First-principles data

## Ba4Cu3O6Se in Im-3m, neutral Se-on-Cu antisite, 28-atom cell
r2SCAN+D3(BJ)-ATM results
DOS within ~0.4 eV of EF: 0.178 states/eV per atom

## HfPt2Ni in P4/mmm, Fe(Hf) defect, 1 in 8
SOGGA results
DOS within ~0.4 eV of EF: 0.432 states/eV per atom
degree of spin polarisation around EF: -29.17 %
total magnetization of the cell: 4.824 μ_B
largest local magnetic moment (spin contribution): 3.372 μ_B

## Nb2MoW3Cr2N4 in I4mm
SCAN+rVV10 results
DOS within ~0.4 eV of EF: 0.321 states/eV per atom
degree of spin polarisation around EF: 4.54 %
largest local magnetic moment (spin contribution): 2.127 μ_B

## TiTa2Nb3Ru6 in I4mm, V(Ta)^0 defect (next to 1 Nb, 8 Ru, 4 Ta and 1 Ti), 24-atom cell
AM05 results
remark: doubtful: the average over energy may be far from the value at the Fermi level itself, and can even change the other way
DOS within ~0.4 eV of EF: 0.728 states/eV per atom

## Ta2PtCoCu2Al2 in P-4m2
SG4 results
DOS within ~0.4 eV of EF: 0.380 states/eV per atom

## CaRhGa3 in I4mm, Si substituting for Ga (8-fold site), 1 in 15
hybrid DFT (HSE06) results
DOS within ~0.4 eV of EF: 0.395 states/eV per atom

## Sc4BiSe3 in Pmmm
BEEF-vdW results
DOS within ~0.4 eV of EF: 0.637 states/eV per atom

## Zr6MnIn2 in P-62m, neutral Zr vacancy (14-fold site), 27-atom cell
MS-B86bl results
DOS within ~0.4 eV of EF: 1.015 states/eV per atom